At the DFT (r2SCAN) level, Sr2Au4Sn3Bi (space group P-4m2) shows a states at the Fermi level per eV per atom of its element (Sr 4d) of 0.34, a states at the Fermi level per eV per atom of its element (Au 5d) of 0.10, a states at the Fermi level per eV per atom of its element (Sn 5s) of 0.068, a states at the Fermi level per eV per atom of its element (Sn 5p) of 0.51, a states at the Fermi level per eV per atom of its element (Bi 6s) of 0.037 and a states at the Fermi level per eV per atom of its element (Bi 6p) of 0.49.
At the DFT (r2SCAN) level, TiRhPdCu (space group F-43m, no. 216) shows a states at the Fermi level per eV per atom of its element (Ti 3d) of 0.74, a states at the Fermi level per eV per atom of its element (Rh 4d) of 0.26, a states at the Fermi level per eV per atom of its element (Pd 4d) of 0.12 and a states at the Fermi level per eV per atom of its element (Cu 3d) of 0.057.
According to DFT (r2SCAN), MgRh3Ga2 (space group P6/mmm, no. 191) has a states at the Fermi level per eV per atom of its element (Rh 4d) of 0.81, a states at the Fermi level per eV per atom of its element (Ga 4s) of 0.073 and a states at the Fermi level per eV per atom of its element (Ga 4p) of 0.29.
According to DFT (r2SCAN), ScZrSe2 (space group Imm2) has a states at the Fermi level per eV per atom of its element (Sc 3d) of 0.59, a states at the Fermi level per eV per atom of its element (Zr 4d) of 0.57 and a states at the Fermi level per eV per atom of its element (Se 4p) of 0.036.
According to DFT (r2SCAN), In2Ga2Sn (space group C2/m, no. 12) has a states at the Fermi level per eV per atom of its element (In 5s) of 0.11, a states at the Fermi level per eV per atom of its element (In 5p) of 0.26, a states at the Fermi level per eV per atom of its element (Ga 4s) of 0.078, a states at the Fermi level per eV per atom of its element (Ga 4p) of 0.24, a states at the Fermi level per eV per atom of its element (Sn 5s) of 0.075 and a states at the Fermi level per eV per atom of its element (Sn 5p) of 0.35.
According to DFT (r2SCAN), La4Mn3RuSi4 (space group P-4m2) has a states at the Fermi level per eV per atom of its element (La 5d) of 0.75, a states at the Fermi level per eV per atom of its element (La 4f) of 0.079, a states at the Fermi level per eV per atom of its element (Mn 3d) of 0.46, a states at the Fermi level per eV per atom of its element (Ru 4d) of 0.48 and a states at the Fermi level per eV per atom of its element (Si 3p) of 0.15.
According to DFT (r2SCAN), TiVPd14 (space group P4/mmm, no. 123) has a states at the Fermi level per eV per atom of its element (Ti 3d) of 0.55, a states at the Fermi level per eV per atom of its element (V 3d) of 1.86 and a states at the Fermi level per eV per atom of its element (Pd 4d) of 0.84.
According to DFT (r2SCAN), BaIrPd2In4 (space group R-3m) has a states at the Fermi level per eV per atom of its element (Ba 5d) of 0.45, a states at the Fermi level per eV per atom of its element (Ir 5d) of 0.58, a states at the Fermi level per eV per atom of its element (Pd 4d) of 0.22, a states at the Fermi level per eV per atom of its element (In 5s) of 0.071 and a states at the Fermi level per eV per atom of its element (In 5p) of 0.33.
According to DFT (r2SCAN), La2CoIn (space group P4/mmm, no. 123) has a states at the Fermi level per eV per atom of its element (La 5d) of 0.68, a states at the Fermi level per eV per atom of its element (La 4f) of 0.088, a states at the Fermi level per eV per atom of its element (Co 3d) of 0.20, a states at the Fermi level per eV per atom of its element (In 5s) of 0.029 and a states at the Fermi level per eV per atom of its element (In 5p) of 0.44.
According to r2SCAN+rVV10, (O2)Zn2F6 (space group P2/c) has a states at the Fermi level per eV per atom of its element (Zn 3d) of 0.19, a states at the Fermi level per eV per atom of its element (O 2p) of 0.018 and a states at the Fermi level per eV per atom of its element (F 2p) of 0.15.
At the DFT (r2SCAN) level, Ag2GaS3 (space group Cc) shows a states at the Fermi level per eV per atom of its element (Ag 4d) of 0.52, a states at the Fermi level per eV per atom of its element (Ga 4s) of 0.007, a states at the Fermi level per eV per atom of its element (Ga 4p) of 0.038 and a states at the Fermi level per eV per atom of its element (S 3p) of 0.84.
At the DFT (r2SCAN) level, Mg14CrBi (space group Amm2, no. 38) shows a states at the Fermi level per eV per atom of its element (Cr 3d) of 0.34, a states at the Fermi level per eV per atom of its element (Bi 6s) of 0.015 and a states at the Fermi level per eV per atom of its element (Bi 6p) of 0.38.
According to DFT (r2SCAN), Sc2MgPd4Al (space group P4/mmm) has a states at the Fermi level per eV per atom of its element (Sc 3d) of 0.77, a states at the Fermi level per eV per atom of its element (Pd 4d) of 0.20 and a states at the Fermi level per eV per atom of its element (Al 3p) of 0.53.
According to r2SCAN+rVV10, SbTe (space group Imm2, no. 44) has a states at the Fermi level per eV per atom of its element (Sb 5s) of 0.006, a states at the Fermi level per eV per atom of its element (Sb 5p) of 0.034, a states at the Fermi level per eV per atom of its element (Te 5s) of 0.002 and a states at the Fermi level per eV per atom of its element (Te 5p) of 0.034.
According to DFT (r2SCAN), SrCa2Ga2Al2 (space group R-3m, no. 166) has a states at the Fermi level per eV per atom of its element (Sr 4d) of 0.61, a states at the Fermi level per eV per atom of its element (Ca 3d) of 0.50, a states at the Fermi level per eV per atom of its element (Ga 4s) of 0.028, a states at the Fermi level per eV per atom of its element (Ga 4p) of 0.17 and a states at the Fermi level per eV per atom of its element (Al 3p) of 0.46.
According to r2SCAN+U, Ac5Mo2O12 (space group C2/m, no. 12) has a states at the Fermi level per eV per atom of its element (Ac 6d) of 0.010, a states at the Fermi level per eV per atom of its element (Ac 5f) of 0.005, a states at the Fermi level per eV per atom of its element (Mo 4d) of 0.33 and a states at the Fermi level per eV per atom of its element (O 2p) of 0.035.
According to DFT (r2SCAN), MgCu2-type SrAl2 has a states at the Fermi level per eV per atom of its element (Sr 4d) of 0.43 and a states at the Fermi level per eV per atom of its element (Al 3p) of 0.35.
According to DFT (r2SCAN), YPtZn2Ga (space group Imm2, no. 44) has a states at the Fermi level per eV per atom of its element (Y 4d) of 0.75, a states at the Fermi level per eV per atom of its element (Pt 5d) of 0.27, a states at the Fermi level per eV per atom of its element (Zn 3d) of 0.013, a states at the Fermi level per eV per atom of its element (Ga 4s) of 0.053 and a states at the Fermi level per eV per atom of its element (Ga 4p) of 0.59.
According to DFT (r2SCAN), Ca5InAl2 (space group I4/mcm, no. 140) has a states at the Fermi level per eV per atom of its element (Ca 3d) of 0.36, a states at the Fermi level per eV per atom of its element (In 5s) of 0.008, a states at the Fermi level per eV per atom of its element (In 5p) of 0.57 and a states at the Fermi level per eV per atom of its element (Al 3p) of 0.81.
According to DFT (r2SCAN), Sc4AuGaO (space group Cmcm) has a states at the Fermi level per eV per atom of its element (Sc 3d) of 0.36, a states at the Fermi level per eV per atom of its element (Au 5d) of 0.028, a states at the Fermi level per eV per atom of its element (Ga 4s) of 0.004, a states at the Fermi level per eV per atom of its element (Ga 4p) of 0.18 and a states at the Fermi level per eV per atom of its element (O 2p) of 0.012.
At the DFT (r2SCAN) level, Ni2IrTe4 (space group C2/m) shows a states at the Fermi level per eV per atom of its element (Ni 3d) of 0.67, a states at the Fermi level per eV per atom of its element (Ir 5d) of 0.38, a states at the Fermi level per eV per atom of its element (Te 5s) of 0.038 and a states at the Fermi level per eV per atom of its element (Te 5p) of 0.40.
At the DFT (r2SCAN) level, La4Cu3Si (space group Pmm2, no. 25) shows a states at the Fermi level per eV per atom of its element (La 5d) of 1.11, a states at the Fermi level per eV per atom of its element (La 4f) of 0.11, a states at the Fermi level per eV per atom of its element (Cu 3d) of 0.079 and a states at the Fermi level per eV per atom of its element (Si 3p) of 0.37.
According to DFT (r2SCAN), Y3Co2 (space group Pnnm, no. 58) has a states at the Fermi level per eV per atom of its element (Y 4d) of 0.60 and a states at the Fermi level per eV per atom of its element (Co 3d) of 0.44.
At the DFT (r2SCAN) level, Y3Ni3Al (space group Cmcm, no. 63) shows a states at the Fermi level per eV per atom of its element (Y 4d) of 0.72, a states at the Fermi level per eV per atom of its element (Ni 3d) of 0.54 and a states at the Fermi level per eV per atom of its element (Al 3p) of 0.87.